Computed values

crystal	symmetry	theory	absorption of a small sphere in water (400 to 700 nm) [μm²/μm³]	absorption of a small sphere in water (700 to 1350 nm) [μm²/μm³]
intermetallic YMg4Au5	P4/mmm, No. 123	r²SCAN	17	2.7
Ba6Se3SCl2	C2/m, No. 12	r2SCAN+rVV10	1.6	34
cerium magnesium carbide Ce6Mg23C	Fm-3m, No. 225	r²SCAN	15	3.9
CaPdGa3	Cmcm	r²SCAN	17	4.8